Simulation summary

Calculations on alpha-quartz-type iron(III) phosphate with r2SCAN+U yield a conduction-band effective mass of 22.00 mₑ.
With r2SCAN, we obtain for ZrTa2N4 (space group Cmcm) a size of the Ta NMR quadrupolar coupling C_Q of 146 MHz and a highest Ta NQR frequency of 31.2 MHz.
Calculations on C12H24Br2FeN24O6 (space group P-1) with r2SCAN+rVV10 yield an average partial charge on iron by Bader partitioning of 1.39 e, an average partial charge on carbon by Bader partitioning of 1.07 e, an average partial charge on oxygen by Bader partitioning of -1.25 e, an average partial charge on nitrogen by Bader partitioning of -0.63 e, an average partial charge on hydrogen by Bader partitioning of 0.41 e and an average partial charge on bromine by Bader partitioning of -0.73 e.
With r2SCAN+rVV10, we obtain for K2AsTe2 (space group Pnma) a closest As–As contact distance of 2.49 Å, an As–Te nearest-neighbor distance of 2.60 Å, a K–As nearest-neighbor distance of 3.34 Å and a K–Te nearest-neighbor distance of 3.42 Å.
With r2SCAN, we obtain for K2Ag2Au (space group Immm) a DOS at E_F of 0.23 per eV per atom.
With r2SCAN, we obtain for Y2Fe2Rh2IrB4 (space group Fmmm) a DOS at E_F of 0.38 per eV per atom.
With r2SCAN+rVV10, we obtain for Sb(SH)S (space group Pnma) an average partial charge on antimony by Bader partitioning of 1.30 e, an average partial charge on hydrogen by Bader partitioning of 0.01 e and an average partial charge on sulfur by Bader partitioning of -0.66 e.
With r2SCAN, we obtain for La2NiPtC (space group P4/mmm) an average partial charge on lanthanum by Bader partitioning of 1.57 e, an average partial charge on nickel by Bader partitioning of -0.14 e, an average partial charge on platinum by Bader partitioning of -1.54 e and an average partial charge on carbon by Bader partitioning of -1.47 e.
With r2SCAN, we obtain for CrFe2Pd8 (space group C2/m) an electron occupation of the 3d subshell per chromium atom of 4.8, a band center ε_3d − E_F of occupied Cr states of -1.86 eV, an electron occupation of the 3d subshell per iron atom of 6.4, a band center ε_3d − E_F of occupied Fe states of -3.98 eV, an electron occupation of the 4d subshell per palladium atom of 9.3 and a band center ε_4d − E_F of occupied Pd states of -2.97 eV.
Calculations on Hf4AlC2S (space group P-6m2) with r2SCAN yield an average partial charge on hafnium by Bader partitioning of 1.71 e, an average partial charge on aluminum by Bader partitioning of -0.89 e, an average partial charge on carbon by Bader partitioning of -2.27 e and an average partial charge on sulfur by Bader partitioning of -1.41 e.
Calculations on Rb4ICl3 (space group I4/mmm) with r2SCAN+rVV10 shifted to the HSE06 gap yield a long-wavelength index of refraction of 1.59, an ε_∞ of 2.52, a RI at 589 nm of 1.61, an optical anisotropy Δn in the long-wavelength limit of 0.001, a 589 nm birefringence of 0.001 and a V_d of 39.
Calculations on Sc2MgCSb (space group P4/mmm) with r2SCAN yield an electron occupation of the 3d subshell per scandium atom of 1.9, a band center ε_3d − E_F of occupied Sc states of -2.95 eV, an electron occupation of the 2p subshell per carbon atom of 3.8, a band center ε_2p − E_F of occupied C states of -3.12 eV, an electron occupation of the 5s subshell per antimony atom of 1.6 and a band center ε_5s − E_F of occupied Sb states of -10.56 eV.
With r2SCAN, we obtain for La4MgIn (space group C2/m) a net magnetic moment μ of 0.02 μB per atom.
With r2SCAN+U, we obtain for Mn6O7F5 (space group Amm2) a paramagnetic Curie–Weiss temperature of -97 K.
With HSE06, we obtain for TlNpVO6 (space group C2) a computed energy band gap of 3.21 eV.
Calculations on potassium metaarsenate (KAsO3) (space group P-1) with r2SCAN shifted to the HSE06 gap yield a refractive index at 589 nm at 37° to the c axis of 1.60, a refractive index at 589 nm at 53° to the c axis of 1.60 and a n(589 nm) at 38° from the a axis of 1.64.
Calculations on CaCo5Zn7 (space group Imm2) with r2SCAN yield a magnetisation μ_0M of 0.45 T and a spin polarisation P(E_F) of 38 %.
Calculations on C16H22ORu (space group P-1) with r2SCAN+rVV10 yield an effective mass of electrons at an angle of 12° to the crystallographic b axis of 1.1 mₑ, an electron effective mass in a direction tilted 8 degrees from the a axis of 7.7 mₑ and an electron effective mass m_e* at 3° from the (001) normal of 12 mₑ.
Calculations on KFe4HC13O13 (space group Cc) with r2SCAN+rVV10 yield an average partial charge on potassium by Bader partitioning of 0.93 e, an average partial charge on iron by Bader partitioning of 0.78 e, an average partial charge on hydrogen by Bader partitioning of -0.24 e, an average partial charge on carbon by Bader partitioning of 0.92 e and an average partial charge on oxygen by Bader partitioning of -1.21 e.
Calculations on Ta2S (space group Pbcm) with r2SCAN (remark: metallic, and in good metals electrons carry most of the heat) yield a Pugh's ductility index (B/G) of 2.03, a longitudinal speed of sound of 4.61 km/s, a transverse sound velocity of 2.51 km/s, an average sound velocity of 2.80 km/s, a Debye characteristic temperature of 321 K and a theoretical minimum κ_L of 0.79 W/m·K.
Calculations on SrRu2C2 (space group Fddd) with r2SCAN yield an average QTAIM atomic volume of Sr of 16.6 Å^3, an average QTAIM atomic volume of Ru of 15.5 Å^3 and an average QTAIM atomic volume of C of 11.3 Å^3.
With r2SCAN, we obtain for LuAl(BO3)2 (space group R-3) an E above hull of 10 meV atom⁻¹, a cohesion energy of 6.88 eV per atom and a density of 5.60 g/cm^3.
With r2SCAN+rVV10, we obtain for CaAg2SnSe4 (space group I222) an electron occupation of the 4d subshell per silver atom of 9.8, a band center ε_4d − E_VBM of occupied Ag states of -4.39 eV, an electron occupation of the 5s subshell per tin atom of 1.3, a band center ε_5s − E_VBM of occupied Sn states of -9.34 eV, an electron occupation of the 5p subshell per tin atom of 2.1 and an electron occupation of the 4p subshell per selenium atom of 4.8.
Calculations on Gd2OSeF2 (space group P63/m) with r2SCAN shifted to the HSE06 gap yield an ordinary index n_o at 589 nm (E ⊥ c) of 2.14 and a real part of the refractive index for E ∥ c at 589 nm of 2.25.
With r2SCAN+SOC, we obtain for TlPbAsF6 (space group P3) a spin-orbit-induced spin splitting in the valence band of 6 meV, a spin-splitting coefficient α_VB of 0.06 eV Å and a spin splitting of the conduction band of 36 meV.
Calculations on Ni5PdSbTe2 (space group I4mm) with r2SCAN yield a plasma frequency ω_p of 4.11 eV, an rms band velocity at the Fermi level of 4.68 ×10⁵ m/s, a λ × ρ_0 of 13.8 ×10⁻¹⁶ Ω m², a min. plasma freq. of 1.56 eV, a ħω_p (max) of 4.91 eV and an electrical resistivity times electron mean free path (ρ·λ) for transport along the best axis of 9.70 ×10⁻¹⁶ Ω m².
Calculations on Ba3Bi2Se6 (space group C2/m) with r2SCAN+rVV10 yield a computed minimum vertical band gap in the presence of SOC of 0.68 eV.
Calculations on TaCo6Al5 (space group Cmmm) with r2SCAN yield an elastic stiffness C11 of 354 GPa, an elastic stiffness C12 of 67.2 GPa, an elastic stiffness C13 of 120 GPa, an elastic stiffness C22 of 355 GPa, an elastic stiffness C23 of 114 GPa and an elastic stiffness C33 of 345 GPa.
With HSE06, we obtain for LiTa3O8 (space group P21/c) a computed smallest valence-to-conduction band separation at the same k-point of 5.32 eV, a computed fundamental gap including spin–orbit effects of 5.21 eV and a computed minimum vertical band gap in the presence of SOC of 5.29 eV.
Calculations on LaAu3Al4 (space group P4/mmm) with r2SCAN yield a La 5d partial density of states at the Fermi level per eV per La atom of 0.84, a La 4f partial density of states at the Fermi level per eV per La atom of 0.12, an Au 5d partial density of states at the Fermi level per eV per Au atom of 0.082 and an Al 3p partial density of states at the Fermi level per eV per Al atom of 0.40.
With r2SCAN, we obtain for Cu4AuGa (space group Pmmn) a CIELAB lightness L* of 84, a CIE a* of 8, a b* coordinate in CIELAB colour space of 10 and a CIE 1976 a,b chroma of 13.
Calculations on SrCuZn (space group C2/m) with r2SCAN yield an interband imaginary permittivity ε″ at 3 eV of 6.5 and an interband imaginary permittivity ε″ at 5 eV of 3.6.